[r2SCAN+D3(BJ)] C18H8B2N4O4 [P-1], at 2 GPa: d_max from H to its first coordination shell = 1.081 Å, volume change = -10.95 %
[GGA-PBEsol] Ge2Mg [P6/mmm]: density = 4.997 g/cm3, average distance from each atom to its closest neighbor = 2.792 Å, unit-cell edge length a = 4.661 Å, unit cell dimension c = 2.995 Å, shortest interatomic distance involving Mg = 2.995 Å